Calculated properties

* gaseous GeH3Me, name: methylgermane: G0W0@ωB97X-D3(BJ)//ωB97X-D3(BJ) (remark: not checked against measurements) vertical ionization energy from occupied level 5 (counted from the HOMO, degenerate levels as one) 22.8 eV